rhombohedral Pd₂SbI₂ (R3m) by r²SCAN+rVV10 -> ρ 7.43 g/cm³, decomposition energy (negative if stable) 12 meV/atom, cohesive energy Ec 3.29 eV per atom, DOS(EF) 0.40 per eV per atom